First-principles data

[Stillinger-Weber (force field)] Zn4SSe2Te (R3m) (remark: without LO-TO splitting): highest zone-center phonon = 424 cm-1
[MACE-MPA-0 (machine-learned potential)] dhcp Pd: energy relative to the fcc structure = 9.51 meV/atom
[DFT-LDA] tetragonal Au2 Ge1 Hg1 Te4 (I-42m, no. 121): density of states within about 0.2 eV of the Fermi level = 0.166 states/eV per atom
[r2SCAN+SOC] D1a WNi4, -2.4% uniaxial strain along [110]: density of states within about 0.2 eV of the Fermi level = 0.882 states/eV per atom
[r2SCAN+D4] tetragonal Cs2 I4 Se1 (I4/mmm, no. 139), +3% biaxial strain in the (001) plane: volume = 53.1 Å³/atom
[DD-r2SCANH] rhombohedral Cs1 In1 S2 (R-3m, no. 166): theoretical smallest direct gap = 3.499 eV
[r2SCAN+D3(BJ)-ATM] tetragonal Au2 Hf1 Zr3 (P4mm, no. 99): density of states within about 0.2 eV of the Fermi level = 0.400 states/eV per atom
[HSE] SnZn4Se5 (I-4m2): volume = 25.6 Å³/atom
[GGA-PBEsol] monoclinic La1 Se8 Y3 (Cm, no. 8): bulk modulus = 62 GPa
[MACE-MPA-0 (machine-learned potential)] orthorhombic O4 Pb1 Zn2 (Cmmm, no. 65): formation energy = -1.30 eV/atom
[DFT-LDA] Sn2GePb5 (P3m1): formation energy = 0.26 eV/atom
[HSE] ScAlN2 (R3m), +3% biaxial strain in the (0001) plane: theoretical band gap = 4.10 eV